Calculated properties

r2SCAN+rVV10 predicts that Ru_{Fe} (next to 4 Fe and 8 Ni) in Fe3Ni5 [Cmmm] (1 in every 12 substituted) (remark: doubtful: it includes the strain energy of another functional's geometry) has a ΔE_sub of 0.5 eV.

MACE-MPA-0 (machine-learned potential) gives I substituting for S (site 2 of 6) in NbW3S6Te2 [P3m1] (1 in 18) (remark: doubtful: it includes the strain energy of another functional's geometry) a ΔE_sub of 1.6 eV.

DFT (PBEsol) gives S_{Te} in bismuth oxytelluride (Bi2O2Te) [I4/mmm] (1 in every 5 substituted) a ΔE_sub of -0.2 eV.

PET-MAD-S 1.6 (machine-learned potential) gives Ga_{In} (site 3 of 5) in Au4In5Sn3 [Cm] (1 in every 15 substituted) a ΔE_sub of 0.2 eV.

BEEF-vdW gives Ga_{Zn} (4-fold site) in Ba2Zn3In2 [C2/m] (1 in every 12 substituted) (remark: doubtful: it includes the strain energy of another functional's geometry) a ΔE_sub of -0.4 eV.

r2SCAN meta-GGA predicts that Zr_{Ta} in TiTaV2Ge2 [P4mm] (1 in every 4 substituted) has a ΔE_sub of -0.8 eV.

PET-MAD-S 1.6 (machine-learned potential) predicts that Si_{Sn} in Ta3Sn [Pm-3n] (1 in every 8 substituted) has a ΔE_sub of -1.1 eV.

MACE-MPA-0+D3(BJ) (machine-learned potential) predicts that P_{S} (6-fold site) in AgBi2S3F [P21/m] (1 in every 12 substituted) has a ΔE_sub of 1.4 eV.

vdW-DF3-opt2 predicts that Al substituting for In (site 1 of 2) in Sc12TiIn3 [P4/mmm] (1 in 6) (remark: doubtful: it includes the strain energy of another functional's geometry) has a ΔE_sub of 0.1 eV.

r2SCAN+D3(BJ) predicts that Ta substituting for Ga in Ga2S2Te [I41md] (1 in 16) (remark: doubtful: it includes the strain energy of another functional's geometry) has a ΔE_sub of 1.9 eV.

HSE06 hybrid DFT gives Sb_{Mg} (4-fold site) in ordered inverse spinel dimagnesium titanate (1 in every 8 substituted) a ΔE_sub of 6.2 eV.

vdW-DF2 predicts that Au substituting for Zn (site 3 of 5) in Ba2AgZn7 [P-4m2] (1 in 28) (remark: doubtful: it includes the strain energy of another functional's geometry) has a ΔE_sub of -0.7 eV.